Formula; Space group; Functional; Result
Sr₃Fe₂O₄F₂; I4/mmm; r2SCAN; average volume per atom 13.9 Å³/atom
PbSbAsO₆; P312; MACE-MPA-0 (machine-learned potential); heat of formation -1.52 eV atom⁻¹
tantalum rhenium sulfide (Ta₂ReS₆); Cm; r2SCAN+D3(BJ); calculated Eg 0.00 eV
SrNiGa₆ intermetallic; P4/mmm; HSE06; heat of formation -0.41 eV atom⁻¹